Computed values

optB88-vdW//r2SCAN+rVV10 run on amorphous SiO2 with 4.1×10¹⁴ OH/cm², reaction O-H* + Ru(tmm)(CO)3 → O-Ru(CO)3(tmm·H)* (Ru(tmm)(CO)3 = tricarbonyl(trimethylenemethane)ruthenium) at a full inhibitor layer of butylphosphonic acid (bound by BuPO3H2 + OH* → PC4H10O3* + H2O; 3.4 per nm²), cell footprint 1.45 nm² (remark: not checked against measurements; a structure isn't fully relaxed; from a constrained structure, not a true saddle; one patch of a glass that a learned potential made; the slab has a lower form) finished: ΔE‡ relative to the separated reactants = 2.69 eV, activation energy E_a referenced to the adsorbed state = 3.66 eV, shift of the transition-state energy by the inhibitor, inhibited less uninhibited surface, each at its best site = 2.79 eV
r2SCAN molecular dynamics run on initially bare Cu(111), then modified (added Br: 6.1 per nm²), recoil ejection of Br from the surface, kick along the outward normal to the Br atom, which has 3 Br-Cu bonds to the surface and is outermost, 0.66 nm² cell at 0 K, one trajectory after a recoil of 3.639 eV finished: maximum force opposing ejection of the Br atom = 1.78 eV/Å, outward z-displacement of Br at max. force = 0.68 Å, trajectory angle to the surface normal upon detachment of the bromine = 0 degrees, lateral KE of the ejected Br as it comes clear = 0.00 eV, total kinetic energy of the slab atoms at the moment the Br comes clear = 0.12 eV, maximum atomic displacement in the slab as the Br atom clears the surface = 0.20 Å
LAK on r2SCAN geometries run on amorphous In-Zn oxide (In:Zn = 1:3), O atom (bonded to 2 In and 2 Zn; 2.88 Å from the defect) at an O vacancy holding one H (charge +1; as H on metal; the missing O was bonded to 2 In and 2 Zn; nearest metals Zn at 1.8 Å, In at 2.2 Å, In at 2.4 Å, Zn at 2.6 Å and Zn at 3.0 Å) (remark: such values missed their lab check; a learned potential made the glass) finished: C_Q(¹⁷O) = 2.41 MHz
HSE06 on r2SCAN geometries run on amorphous InGaZnO4 (cooled at 3 K/ps), In atom (bonded to 5 O at 1.98 to 2.32 Å), defect-free, quenched sample 3 (remark: such values missed their lab check, which had only other elements; a learned potential made the glass) finished: ¹¹⁵In nuclear quadrupole coupling constant (C_Q) = -285 MHz
rev-vdW-DF2//r2SCAN+rVV10 run on dimerized Si(100)-(2×1) with one terminal Si-F bond per dimer atom, etch step F2(g) → F (on a further Si) + F (on the site's neighbour Si), with the surface's As-Si and Si-Si parted (the first reaction of F2 near the Si-Si back bond of (*Si)2(*SiF)SiF; doped with As; As in place of a subsurface Si, two bonds from the site), computational cell spanning 1.18 nm² in the surface plane (remark: not checked against measurements; a state is metallic, and so sensitive to the k-mesh; for very heavy doping, and the dopant's effect is uncertain by about 0.1 eV) finished: ΔE_rxn from isolated reactants to product = -7.06 eV
PBEsol run on Er-doped tetragonal (P42/nmc) HfO2 with Er on 6.25% of cation sites and compensating vacancies on 1.56% of O sites, σ = 0, single SQS configuration, Hf30Er2O63 (remark: the same calculation in r2SCAN+rVV10 missed its lab check) finished: relative energy with respect to the ferroelectric Pca2_1 phase = 38.4 meV per formula unit
r2SCAN run on amorphous Ga2O3, O atom (bonded to 3 Ga; 3.73 Å from the defect) at interstitial H (charge +1; as a hydroxyl; nearest metals Ga at 2.3 Å, Ga at 2.4 Å, Ga at 2.4 Å, Ga at 2.8 Å and Ga at 3.0 Å) (remark: not checked against measurements; a learned potential made the glass; without the cell's charged background, about 0.2 eV higher per unit of positive charge; with the core hole its sign may differ) finished: initial-state O 1s binding energy relative to the average for oxygen in the defect-free film = -0.40 eV, ΔE_B(O 1s, initial state) with respect to the same site in the defect-free cell = 0.12 eV
ωB97M-V//PBE0-D3(BJ) run on gas-phase reaction Si(NEtMe)(OMe)3 → Si(NHMe)(OMe)3 + C2H4 (remark: not checked against measurements) finished: enthalpy change of the reaction at 298 K = 78.9 kJ/mol, Δ_rG (298 K, 1 bar) = 27 kJ/mol, Δ_rG (500 K, 1 bar) = -9 kJ/mol, Δ_rG (700 K, 1 bar) = -45 kJ/mol
transition-state theory on optB88-vdW//r2SCAN+rVV10 (no better than guessing on published processes) run on bare platinum(111) versus amorphous SiO2, OH coverage 4.1 nm⁻², initial uptake of HfCl4 after the inhibitor acetic acid (100 Pa; a full layer wherever it stays), precursor partial pressure 10 Pa (remark: r2SCAN+rVV10 missed its lab check on sticking probabilities; first steps on ideal surfaces, not a film's selectivity; one patch of a glass that a learned potential made; the limits are for a further step that takes 1 s or no time; the slab has a lower form; this approach missed its lab check on selectivity; uptake on Pt(111) is rough; uptake on SiO2 may be too low) finished: lower limit of log_10[R_uptake(Pt(111))/R_uptake(SiO2)] at 150 °C = -0.3, orders of magnitude by which uptake on Pt(111) is faster than on SiO2 at 150 °C, upper limit = 2.0
r2SCAN run on Al2O3 (R-3c), corundum-type structure, in shear on (0001) along [1-100], other stresses relaxed finished: stored elastic energy under 1.4% shear deformation = 0.8 meV/atom, stored elastic energy under 3.5% shear deformation = 4.8 meV/atom, stored elastic energy under 7% shear deformation = 18.7 meV/atom, stored elastic energy under 10.5% shear deformation = 40.6 meV/atom, stored elastic energy under 14% shear deformation = 68.3 meV/atom, stored elastic energy under 17.5% shear deformation = 98.7 meV/atom
r2SCAN+rVV10 run on H-terminated Si(001)-(2×1), neutral Pb atom on Si's site, calculated in a cell of 2.36 square nanometers finished: Hirshfeld charge of the Pb atom (in the top atomic layer) = 0.15 e, Hirshfeld charge of the Pb atom (in the second atomic layer) = 0.08 e, Hirshfeld charge of the Pb atom (in the third atomic layer (between the dimer rows)) = 0.08 e, Hirshfeld charge of the Pb atom (in the third atomic layer (under a dimer row)) = 0.08 e, Hirshfeld charge of the Pb atom (in the fourth atomic layer (between the dimer rows)) = 0.08 e, Hirshfeld charge of the Pb atom (in the fourth atomic layer (under a dimer row)) = 0.07 e
RPBE on r2SCAN+rVV10 geometries run on isolated Ti atom on a suspended pristine 1H-MoTe2 monolayer (remark: not checked against measurements; a trap on the path costs more to leave; assumes that the spin changes freely) finished: barrier to cross the sheet from its landing position = 0.56 eV